Calculated properties

When monoclinic SrSnS2 in P2_1/m is calculated with PBEsol, the transverse speed of sound in a polycrystal is 2.357 km/s and the elastic Debye temperature is 265.1 K.

When La2YIn3Se6 in C2/m is calculated with r2SCAN, the transverse speed of sound in a polycrystal is 1.940 km/s and the elastic Debye temperature is 205.2 K.

When Ir2SbAsS2 in P21 is calculated with PET-OMat-S (machine-learned potential), the transverse speed of sound in a polycrystal is 2.969 km/s and the elastic Debye temperature is 375.1 K.

When rhombohedral Rh2Co3 in R-3m is calculated with PBEsol, the transverse speed of sound in a polycrystal is 3.443 km/s and the elastic Debye temperature is 499.4 K.

When triclinic Zn12SbAs7O24 in P1 is calculated with PBEsol, the transverse speed of sound in a polycrystal is 1.862 km/s and the elastic Debye temperature is 246.9 K.

When orthorhombic Gd2Pd4Si3Ge in Amm2 is calculated with SevenNet-0 (machine-learned potential), the transverse speed of sound in a polycrystal is 2.034 km/s and the elastic Debye temperature is 261.4 K.

We ran PET-OMAD-S (machine-learned potential) on ZrTi6Sn3Si in R3m and found that its transverse speed of sound in a polycrystal is 2.864 km/s and its elastic Debye temperature is 364.6 K.

When tetragonal Y2VAsO8 in I-4m2 is calculated with PBEsol, the transverse speed of sound in a polycrystal is 3.437 km/s and the elastic Debye temperature is 486.2 K.

We ran PET-OMat-S (machine-learned potential) on monoclinic HfZr6Ti5Fe2Se4 in Cm and found that its transverse speed of sound in a polycrystal is 2.852 km/s and its elastic Debye temperature is 361.9 K.

When monoclinic GaAlIn3BP6 in Cm is calculated with PET-MAD-S 1.6+D3(BJ) (machine-learned potential), the transverse speed of sound in a polycrystal is 3.159 km/s and the elastic Debye temperature is 380.4 K.

We ran MACE-MPA-0 (machine-learned potential) on Fe3WB4 in Pc and found that its transverse speed of sound in a polycrystal is 3.625 km/s and its elastic Debye temperature is 585.8 K.

We ran r2SCAN on orthorhombic CoPdZrSi2 in F222 and found that its transverse speed of sound in a polycrystal is 3.555 km/s and its elastic Debye temperature is 484.1 K.

We ran PBEsol on PtNi2Cu3 in R-3m and found that its transverse speed of sound in a polycrystal is 2.447 km/s and its elastic Debye temperature is 360.4 K.

When Pt10LiPdAg4 in Cmmm is calculated with PET-OMat-S (machine-learned potential), the transverse speed of sound in a polycrystal is 1.761 km/s and the elastic Debye temperature is 235.4 K.

When monoclinic Mg2AlGa3Te8 in C2 is calculated with MACE-MPA-0+D3(BJ) (machine-learned potential), the transverse speed of sound in a polycrystal is 1.801 km/s and the elastic Debye temperature is 189.2 K.

We ran PET-OMAD-S (machine-learned potential) on monoclinic Si5Ge3C2 in Cm and found that its transverse speed of sound in a polycrystal is 4.123 km/s and its elastic Debye temperature is 537.1 K.

When Cr4Ru8BeSn3 in Pm-3m is calculated with LDA (remark: not the ground state), the transverse speed of sound in a polycrystal is 3.074 km/s and the elastic Debye temperature is 430.8 K.

We ran PET-OMat-S (machine-learned potential) on HfTiV2Mo8 in Pmm2 and found that its transverse speed of sound in a polycrystal is 2.281 km/s and its elastic Debye temperature is 299.0 K.

We ran Stillinger-Weber (force field) on CdHgZn8Se6Te4 in C2 and found that its transverse speed of sound in a polycrystal is 2.175 km/s and its elastic Debye temperature is 244.8 K.

When triclinic TaNb3Ir8 in P1 is calculated with PET-OMat-S (machine-learned potential), the transverse speed of sound in a polycrystal is 2.838 km/s and the elastic Debye temperature is 376.6 K.

We ran PBEsol on orthorhombic Ag2CdSiS2Se2 in Fmm2 and found that its transverse speed of sound in a polycrystal is 1.800 km/s and its elastic Debye temperature is 212.1 K.

We ran SevenNet-0 (machine-learned potential) on cubic Mo12NiPtGa2 in Fm-3 and found that its transverse speed of sound in a polycrystal is 2.925 km/s and its elastic Debye temperature is 393.3 K.

When triclinic Li2Cd2In2Te5Se in P1 is calculated with MACE-MPA-0 (machine-learned potential), the transverse speed of sound in a polycrystal is 1.586 km/s and the elastic Debye temperature is 164.1 K.

We ran PBEsol on monoclinic CsLiTeBr2Cl4 in C2 and found that its transverse speed of sound in a polycrystal is 1.157 km/s and its elastic Debye temperature is 120.0 K.

When tetragonal Co4Al3SiGe4 in I-42m is calculated with PET-OMat-S (machine-learned potential), the transverse speed of sound in a polycrystal is 2.686 km/s and the elastic Debye temperature is 366.4 K.

We ran SevenNet-l3i5 (machine-learned potential) on tetragonal Sc3PdGaSn in I4/mmm and found that its transverse speed of sound in a polycrystal is 1.672 km/s and its elastic Debye temperature is 207.1 K.

We ran SevenNet-l3i5 (machine-learned potential) on orthorhombic Mn2CoNi3Au2N in Fmm2 (remark: doubtful: it relaxed to a cell whose proportions differ from the given one's by over 8%) and found that its transverse speed of sound in a polycrystal is 1.506 km/s and its elastic Debye temperature is 218.7 K.

We ran rigid-ion Morse (force field) on orthorhombic SrCaZn2O4 in Pmn2_1 and found that its transverse speed of sound in a polycrystal is 2.995 km/s and its elastic Debye temperature is 422.5 K.

We ran MACE-MPA-0 (machine-learned potential) on Ba3SrIn2Ga2O10 in P1 and found that its transverse speed of sound in a polycrystal is 2.759 km/s and its elastic Debye temperature is 362.6 K.

When Ce4TeSe3Cl4 in I4mm is calculated with SevenNet-l3i5 (machine-learned potential), the transverse speed of sound in a polycrystal is 2.051 km/s and the elastic Debye temperature is 232.0 K.

When monoclinic FePd4Ni7 in P2/m is calculated with EAM (force field), the transverse speed of sound in a polycrystal is 2.216 km/s and the elastic Debye temperature is 319.9 K.

When orthorhombic lithium zinc germanate (Li2ZnGeO4) in Pmn2_1 is calculated with PBEsol, the transverse speed of sound in a polycrystal is 3.212 km/s and the elastic Debye temperature is 484.0 K.